DFT results

Formula & Case & Functional & Remark & Result \\
\hline
organosilicate glass (SiCOH) with CH2 as a quarter of its bridges (modelled as Si32C16O48H32) & reaction Si-C + H2S → Si-SH + H-C of one molecule with one Si-C bond, at one 1.86 Å bond picked as typical, with the attacked Si bonded to 2 O and 2 C, and the leaving C to 2 H and 2 Si at angles of 107°, 110° and 115° to the bond & transition-state theory on r²SCAN+rVV10 & not checked against measurements; the glass is a bond-switching model; no tunnelling or back reaction & log10 of the pre-exponential factor in s⁻¹ at 25 °C, including the zero-point contribution 12.2; lg k at 400 °C (rate constant k in s⁻¹, reactant molecule already beside the bond) -10.7; log10 of the reaction rate per bond in s⁻¹ at 400 °C, in equilibrium with the gas at 1 bar -14.4; log10 of the pre-exponential factor in s⁻¹ at 400 °C, including the zero-point contribution 11.8; lg k at 900 °C (rate constant k in s⁻¹, reactant molecule already beside the bond) -1.2; log10 of the reaction rate per bond in s⁻¹ at 900 °C, in equilibrium with the gas at 1 bar -5.9 \\
(10-10) facet of LaCl3 & reaction La* + 3 Cl* + 2 SMe2(g) → La vacancy + LaCl3(SMe2)2(g) at a top La atom (originally bonded to 8 Cl), 1.96 nm^2 surface supercell & ωB97M-V//r²SCAN+rVV10 & not checked against measurements & energy of the overall reaction per atom removed 3.42 eV \\